Crystal & Space group & Case & Theory & n(0) (IPA, with SOC) & Static-limit birefringence Δn(0) at the independent-particle level (SOC included) \\
\hline
Pb3O2(OH)2 & P-42_1c, no. 114 & gap: HSE06, wavelength: 589, thickness: 500 & r2SCAN with spin-orbit coupling, by independent particles and with the shift to HSE06's gap, at long wavelengths & 2.19 & 0.035 \\